B in-diffusion at Ru(10-15) (stepped surface), 1.0 B atoms/nm², from its most stable site up to 2.15 Å deep to that 2.15 to 4.3 Å deep by rev-vdW-DF2 (remark: not checked against measurements; not the effective barrier, as the route passes a lower minimum that would trap the atom) -> ETS − EIS without zero-point energy 2.36 eV
Cl diffusion into the Si-terminated (112) surface of tetragonal MoSi2, 1.2 Cl atoms/nm², from its most stable site up to 2.15 Å deep to that 2.15 to 4.3 Å deep by rev-vdW-DF2 (remark: not checked against measurements; a host atom moved far off its site; metastable, as a structure with a displaced host atom lies over 1 eV lower; the saddle leads to a state with a displaced host atom; not the effective barrier, as the route passes a lower minimum that would trap the atom) -> ETS − EIS without zero-point energy 1.09 eV